Computed values

PBEsol's bands and phonons, by Fröhlich's formula predicts that orthorhombic barium iodide (space group Pnma) has a Fröhlich coupling constant α of the more strongly coupled carrier of 7.8.